{"formula": "Cd4Mn2Se3Te3", "sg": "Pm", "case": "-1.2% biaxial strain in the (001) plane", "xc": "GGA-PBE", "longest distance from Te to its first shell of neighbours [Å]": 2.833, "strain normal to the (001) plane [%]": 1.036}
{"formula": "IrTaTe4", "sg": "#31", "case": "(001) biaxial strain, ε = -2%", "xc": "r²SCAN+D3(BJ)", "longest distance from Te to its first shell of neighbours [Å]": 2.871, "strain normal to the (001) plane [%]": 1.792}
{"formula": "GaIn3Te3Se", "sg": "#71", "case": "uniaxial strain ε = +2.4% along [100]", "xc": "r2SCAN meta-GGA", "longest distance from Te to its first shell of neighbours [Å]": 3.124, "mean transverse strain [%]": -0.540}
{"formula": "WSeTe", "sg": "#6", "case": "(001) biaxial strain, ε = +2%", "xc": "PBE+D3(BJ)", "longest distance from Te to its first shell of neighbours [Å]": 2.822, "strain normal to the (001) plane [%]": -2.887}